{"formula": "Al2Si2O7", "sg": "No. 14", "xc": "hybrid DFT (HSE06)", "formation enthalpy [eV atom⁻¹]": -3.0, "experiment": "Al2Si2O7 (metakaolinite): formation enthalpy -3341 kJ/mol, or -3.1481 eV/atom (298 K)"}